Simulation summary

We ran r2SCAN+rVV10//rev-vdW-DF2 on the sublimation 1/2 Ga2(C7H16NO2)2(Me)4(s) → GaC9H22NO2(g) (C7H16NO2 has SMILES COCCNCC(C)(C)[O-]) (molecular crystal, space group P-1, 2 formula units per primitive cell, hypothetical packing copied from the Al analogue) (remark: the same calculation in rev-vdW-DF2 missed its lab check on differences between like compounds) and found that its static sublimation energy (no vibrations) is 128.1 kJ/mol and its sublimation enthalpy at 298 K (estimated as the static energy minus 2RT) is 123.2 kJ/mol. We ran PBE0-D4//rev-vdW-DF2 on solid Fe(C12H28N2)Cl2 (C12H28N2 has SMILES CN(CCN(C)C(C)(C)C)C(C)(C)C) (molecular crystal, space group C2/c, 2 formula units per primitive cell) (remark: the same calculation in rev-vdW-DF2 missed its lab check on differences between like compounds) and found that its static sublimation energy (no vibrations) is 133.1 kJ/mol, its sublimation enthalpy at 298 K (estimated as the static energy minus 2RT) is 128.1 kJ/mol and its D4 dispersion part of the static sublimation energy is 102.1 kJ/mol. When solid Sn(C8H16NS2)2(C6H5)2 (C8H16NS2 has SMILES CCCCCCN(C)C(=S)[S-], C6H5 has SMILES [c-]1ccccc1) (molecular crystal, space group C2/c, 6 formula units per primitive cell) is calculated with r2SCAN+rVV10//rev-vdW-DF2 (remark: the same calculation in rev-vdW-DF2 missed its lab check on differences between like compounds), the static sublimation energy (no vibrations) is 234.0 kJ/mol and the sublimation enthalpy at 298 K (estimated as the static energy minus 2RT) is 229.0 kJ/mol. When solid Zn(C8H14NO)2 (C8H14NO has SMILES CC([O-])=CC(C)=NC(C)C) (molecular crystal, space group Iba2, 4 formula units per primitive cell) is calculated with r2SCAN+rVV10//rev-vdW-DF2 (remark: the same calculation in rev-vdW-DF2 missed its lab check on differences between like compounds), the static sublimation energy (no vibrations) is 146.1 kJ/mol and the sublimation enthalpy at 298 K is 141.1 kJ/mol. When solid Bi(C3HF6O)3(py)2 (C3HF6O has SMILES [O-]C(C(F)(F)F)C(F)(F)F) (molecular crystal, space group P32, 3 formula units per primitive cell) is calculated with rev-vdW-DF2 (remark: this method missed its lab check on differences between like compounds; this functional's sublimation energies depend on the pseudopotentials), the static sublimation energy (no vibrations) is 159.7 kJ/mol, the sublimation enthalpy at 298 K is 154.2 kJ/mol, the energy to separate the crystal into unrelaxed molecules is 185.4 kJ/mol and the energy change of a free molecule on relaxing from its shape in the crystal is -25.6 kJ/mol. When solid Pr(C5H4SiMe3)3 (C5H4SiMe3 has SMILES C[Si](C)(C)c1cc[cH-]c1) (molecular crystal, space group Pbca, 8 formula units per primitive cell) is calculated with r2SCAN-D4//rev-vdW-DF2 (remark: the same calculation in rev-vdW-DF2 missed its lab check on differences between like compounds), the static sublimation energy (no vibrations) is 128.1 kJ/mol, the sublimation enthalpy at 298 K (estimated as the static energy minus 2RT) is 123.1 kJ/mol and the D4 dispersion part of the static sublimation energy is 94.9 kJ/mol. When the sublimation La2(C2H12B2N)6(s) → La2(C2H12B2N)6(g) (C2H12B2N has SMILES [BH3-][N+]([BH3-])(C)C) (molecular crystal, space group Pna21, 4 formula units per primitive cell, hypothetical packing copied from the Y analogue) is calculated with PBE0-D4//rev-vdW-DF2 (remark: the same calculation in rev-vdW-DF2 missed its lab check on differences between like compounds), the static sublimation energy (no vibrations) is 146.5 kJ/mol, the sublimation enthalpy at 298 K (estimated as the static energy minus 2RT) is 141.6 kJ/mol and the D4 dispersion part of the static sublimation energy is 169.7 kJ/mol. When the sublimation Cr2(C11H19N2)4(s) → Cr2(C11H19N2)4(g) (C11H19N2 has SMILES CC(C)(C)c1cc(C(C)(C)C)[n-]n1) (molecular crystal, space group P2/c, 4 formula units per primitive cell) is calculated with r2SCAN+rVV10//rev-vdW-DF2 (remark: the same calculation in rev-vdW-DF2 missed its lab check on differences between like compounds; the crystal's bond lengths may be wrong, to judge by measurements), the static sublimation energy (no vibrations) is 199.0 kJ/mol and the sublimation enthalpy at 298 K (estimated as the static energy minus 2RT) is 194.1 kJ/mol. When solid Cr(C11H14)(CO)3 (C11H14 has SMILES CC1Cc2ccccc2C1C) (molecular crystal, space group P212121, 4 formula units per primitive cell) is calculated with rev-vdW-DF2 (remark: this method missed its lab check on differences between like compounds; this functional's sublimation energies depend on the pseudopotentials), the static sublimation energy (no vibrations) is 112.5 kJ/mol, the sublimation enthalpy at 298 K is 106.7 kJ/mol, the energy to separate the crystal into unrelaxed molecules is 117.6 kJ/mol and the energy change of a free molecule on relaxing from its shape in the crystal is -5.1 kJ/mol. When solid Os(C18H30)(cod) (C18H30 has SMILES CCc1c(CC)c(CC)c(CC)c(CC)c1CC) (molecular crystal, space group P-1, 2 formula units per primitive cell, hypothetical packing copied from the Ru analogue) is calculated with r2SCAN+rVV10//rev-vdW-DF2 (remark: the same calculation in rev-vdW-DF2 missed its lab check on differences between like compounds), the static sublimation energy (no vibrations) is 156.7 kJ/mol and the sublimation enthalpy at 298 K (estimated as the static energy minus 2RT) is 151.8 kJ/mol. We ran r2SCAN-D4//rev-vdW-DF2 on solid Fe(C8H7F3NOS)2 (C8H7F3NOS has SMILES Cc1nc(C=C([O-])C(F)(F)F)sc1C) (molecular crystal, space group C2/c, 4 formula units per primitive cell) (remark: the same calculation in rev-vdW-DF2 missed its lab check on differences between like compounds) and found that its static sublimation energy (no vibrations) is 155.5 kJ/mol, its sublimation enthalpy at 298 K is 150.5 kJ/mol and its D4 dispersion part of the static sublimation energy is 94.5 kJ/mol. When the sublimation Mg2(NiPr2)2(tBu)2(s) → Mg2(NiPr2)2(tBu)2(g) (molecular crystal, space group P21/c, 4 formula units per primitive cell) is calculated with r2SCAN+rVV10//rev-vdW-DF2 (remark: the same calculation in rev-vdW-DF2 missed its lab check on differences between like compounds), the static sublimation energy (no vibrations) is 140.3 kJ/mol and the sublimation enthalpy at 298 K (estimated as the static energy minus 2RT) is 135.3 kJ/mol. We ran PBE0-D4//rev-vdW-DF2 on solid Sr(C13H22N)2 (C13H22N has SMILES Cc1c(C)c(CCN(C)C)[c-](C)c1C) (molecular crystal, space group R-3c, 6 formula units per primitive cell, hypothetical packing copied from the Ba analogue) (remark: the same calculation in rev-vdW-DF2 missed its lab check on differences between like compounds) and found that its static sublimation energy (no vibrations) is 129.5 kJ/mol, its sublimation enthalpy at 298 K (estimated as the static energy minus 2RT) is 124.6 kJ/mol and its D4 dispersion part of the static sublimation energy is 138.5 kJ/mol. We ran PBE0-D4//rev-vdW-DF2 on solid Lu(C10H10F7O2)3(phen) (C10H10F7O2 has SMILES CC(C)(C)C(=O)C=C([O-])C(F)(F)C(F)(F)C(F)(F)F) (molecular crystal, space group P21/c, 4 formula units per primitive cell, hypothetical packing copied from the Dy analogue) (remark: the same calculation in rev-vdW-DF2 missed its lab check on differences between like compounds) and found that its static sublimation energy (no vibrations) is 161.4 kJ/mol, its sublimation enthalpy at 298 K (estimated as the static energy minus 2RT) is 156.5 kJ/mol and its D4 dispersion part of the static sublimation energy is 191.3 kJ/mol. When the sublimation Au3(C5HF6N2)3(s) → Au3(C5HF6N2)3(g) (C5HF6N2 has SMILES FC(F)(F)c1cc(C(F)(F)F)[n-]n1) (molecular crystal, space group P-1, 2 formula units per primitive cell) is calculated with r2SCAN-D4//rev-vdW-DF2 (remark: the same calculation in rev-vdW-DF2 missed its lab check on differences between like compounds), the static sublimation energy (no vibrations) is 169.2 kJ/mol, the sublimation enthalpy at 298 K (estimated as the static energy minus 2RT) is 164.3 kJ/mol and the D4 dispersion part of the static sublimation energy is 108.6 kJ/mol. When the sublimation 1/2 Al2(C6H15OSi)4H2(s) → AlC12H31O2Si2(g) (C6H15OSi has SMILES CC(C)(C)[Si](C)(C)[O-]) (molecular crystal, space group Pbcn, 4 formula units per primitive cell) is calculated with PBE0-D4//rev-vdW-DF2 (remark: the same calculation in rev-vdW-DF2 missed its lab check on differences between like compounds), the static sublimation energy (no vibrations) is 204.1 kJ/mol and the sublimation enthalpy at 298 K (estimated as the static energy minus 2RT) is 199.2 kJ/mol. When solid FeTi2(OiPr)9Cl (molecular crystal, space group P-1, 2 formula units per primitive cell, an ordered model of a disordered crystal) is calculated with PBE0-D4//rev-vdW-DF2 (remark: the same calculation in rev-vdW-DF2 missed its lab check on differences between like compounds), the static sublimation energy (no vibrations) is 142.6 kJ/mol, the sublimation enthalpy at 298 K (estimated as the static energy minus 2RT) is 137.7 kJ/mol and the D4 dispersion part of the static sublimation energy is 160.3 kJ/mol. When the sublimation 1/2 Fe2(C9H20N3)2(hmds)2(s) → FeC15H38N4Si2(g) (C9H20N3 has SMILES CCN(CC)C(=[N-])N(CC)CC) (molecular crystal, space group P-1, 2 formula units per primitive cell) is calculated with rev-vdW-DF2 (remark: this method missed its lab check on differences between like compounds; the crystal's bond lengths may be wrong, to judge by measurements; this functional's sublimation energies depend on the pseudopotentials), the static sublimation energy (no vibrations) is 245.1 kJ/mol and the sublimation enthalpy at 298 K (estimated as the static energy minus 2RT) is 240.1 kJ/mol. We ran PBE0-D4//rev-vdW-DF2 on solid Pb(C14H24P)2 (C14H24P has SMILES Cc1c(C(C)(C)C)[p-]c(C(C)(C)C)c1C) (molecular crystal, space group P21/c, 4 formula units per primitive cell) (remark: the same calculation in rev-vdW-DF2 missed its lab check on differences between like compounds) and found that its static sublimation energy (no vibrations) is 129.2 kJ/mol, its sublimation enthalpy at 298 K (estimated as the static energy minus 2RT) is 124.2 kJ/mol and its D4 dispersion part of the static sublimation energy is 160.0 kJ/mol. When the sublimation 1/2 Ga2(C6H15OSi)4H2(s) → GaC12H31O2Si2(g) (C6H15OSi has SMILES CC(C)(C)[Si](C)(C)[O-]) (molecular crystal, space group Pbcn, 4 formula units per primitive cell, hypothetical packing copied from the Al analogue) is calculated with r2SCAN-D4//rev-vdW-DF2 (remark: the same calculation in rev-vdW-DF2 missed its lab check on differences between like compounds), the static sublimation energy (no vibrations) is 181.1 kJ/mol and the sublimation enthalpy at 298 K (estimated as the static energy minus 2RT) is 176.1 kJ/mol. We ran PBE0-D4//rev-vdW-DF2 on solid Ru(C9H5F3N3)2(CO)2 (C9H5F3N3 has SMILES FC(F)(F)c1cc(-c2ccccn2)[n-]n1) (molecular crystal, space group Pbca, 8 formula units per primitive cell) (remark: the same calculation in rev-vdW-DF2 missed its lab check on differences between like compounds) and found that its static sublimation energy (no vibrations) is 162.2 kJ/mol, its sublimation enthalpy at 298 K (estimated as the static energy minus 2RT) is 157.3 kJ/mol and its D4 dispersion part of the static sublimation energy is 162.3 kJ/mol. We ran rev-vdW-DF2 on solid V(S2CNEt2)3 (molecular crystal, space group P21/c, 4 formula units per primitive cell) (remark: this method missed its lab check on differences between like compounds; this functional's sublimation energies depend on the pseudopotentials) and found that its static sublimation energy (no vibrations) is 207.4 kJ/mol, its sublimation enthalpy at 298 K (estimated as the static energy minus 2RT) is 202.4 kJ/mol, its energy to separate the crystal into unrelaxed molecules is 223.5 kJ/mol and its energy change of a free molecule on relaxing from its shape in the crystal is -16.1 kJ/mol. When solid Pb(C11H21Si2)2 (C11H21Si2 has SMILES C[Si](C)(C)c1cc[c-]([Si](C)(C)C)c1) (molecular crystal, space group P21/c, 4 formula units per primitive cell) is calculated with r2SCAN-D4//rev-vdW-DF2 (remark: the same calculation in rev-vdW-DF2 missed its lab check on differences between like compounds), the static sublimation energy (no vibrations) is 132.7 kJ/mol, the sublimation enthalpy at 298 K (estimated as the static energy minus 2RT) is 127.7 kJ/mol and the D4 dispersion part of the static sublimation energy is 95.0 kJ/mol. We ran rev-vdW-DF2 on solid Sr(hmds)2(tmeda) (molecular crystal, space group C2/c, 2 formula units per primitive cell) (remark: this method missed its lab check on differences between like compounds; this functional's sublimation energies depend on the pseudopotentials) and found that its static sublimation energy (no vibrations) is 162.0 kJ/mol, its sublimation enthalpy at 298 K (estimated as the static energy minus 2RT) is 157.0 kJ/mol, its energy to separate the crystal into unrelaxed molecules is 169.9 kJ/mol and its energy change of a free molecule on relaxing from its shape in the crystal is -7.9 kJ/mol.